When I-site Se (Se(I)) (6-fold site) in F2I2KY (space group R3m) (1 in 8) is calculated with PBE+D3(BJ), the a is 4.108 Å, the lattice parameter c is 33.12 Å, the mean dopant–neighbour distance over the 6 closest atoms is 2.991 Å and the relative change in volume per atom is -1.018 %.

We ran PBE on CrN2Ti (space group P4/mmm) and found that its a is 2.975 Å and its lattice parameter c is 4.181 Å.

When NbS2 (space group P6_3/mmc) is calculated with PBE+D3(BJ), the a is 3.297 Å and the lattice parameter c is 11.50 Å. Measurements on it find a = 3.31 Å (2H).

When Zn substituting for Ga in Al3GaAs4 (space group P-43m) (1 in 4) is calculated with PBEsol, the a is 5.673 Å, the mean dopant–neighbour distance over the 4 closest atoms is 2.440 Å and the relative change in volume per atom is -0.198 %.